{"compound": "Cr2CaSe4", "space_group": "No. 10", "method": "r2SCAN meta-GGA", "electron density-of-states effective mass [m₀]": 1.0, "effective conduction band density of states (300 K) [cm⁻³]": 2.5e+19, "CB1–CB2 separation within the CBM spin channel [eV]": 0.59, "exchange splitting between the conduction band minima of the two spin channels [eV]": 0.44, "hole eff. mass [m₀]": 1.1, "hole DOS mass m_dh [m₀]": 0.81}
{"compound": "cubic Gd2O3", "method": "r2SCAN meta-GGA", "electron density-of-states effective mass [m₀]": 0.39, "effective conduction band density of states (300 K) [cm⁻³]": 6.1e+18, "CB1–CB2 separation within the CBM spin channel [eV]": 0.34, "exchange splitting between the conduction band minima of the two spin channels [eV]": 0.20, "hole eff. mass [m₀]": 4.9, "hole DOS mass m_dh [m₀]": 3.9}
{"compound": "C15H12MoN2O6", "space_group": "No. 2", "method": "r2SCAN+rVV10", "electron density-of-states effective mass [m₀]": 13, "effective conduction band density of states (300 K) [cm⁻³]": 1.1e+21, "CB1–CB2 separation [eV]": 0.17, "hole eff. mass [m₀]": 1.8, "hole DOS mass m_dh [m₀]": 2.5, "effective valence band density of states (300 K) [cm⁻³]": 9.7e+19}
{"compound": "InFeAg2O4", "space_group": "No. 164", "method": "r2SCAN+U", "electron density-of-states effective mass [m₀]": 0.42, "effective conduction band density of states (300 K) [cm⁻³]": 6.7e+18, "CB1–CB2 separation within the CBM spin channel [eV]": 0.73, "hole eff. mass [m₀]": 2.9, "hole DOS mass m_dh [m₀]": 4.9, "effective valence band density of states (300 K) [cm⁻³]": 2.7e+20}